{"compound": "polar o-HfO2 co-doped with cation-site Sc (6.25%) and anion-site F (3.12%)", "system": "zero stress, single Hf30Sc2O62F2 SQS, single domain, axis 1 ∥ long axis, axis 3 ∥ P (fluorite reference)", "method": "r2SCAN+rVV10", "e33 (clamped-ion) [C/m²]": 0.59, "internal-strain contribution to the piezoelectric constant e33 [C/m²]": -1.89, "clamped-ion elastic constant C33 [GPa]": 446}
{"compound": "polar orthorhombic (Pca21) Hf0.5Zr0.5O2 with Y on 12.5% of the cation sites and W on 6.25% of the cation sites", "system": "stress-free, one quasi-random Hf13Zr13Y4W2O64 cell, single domain, axis 1 the long one and 3 along the polarization as counted from fluorite", "method": "r2SCAN+rVV10", "e33 (clamped-ion) [C/m²]": 0.61, "internal-strain contribution to the piezoelectric constant e33 [C/m²]": -2.38, "clamped-ion elastic constant C33 [GPa]": 431}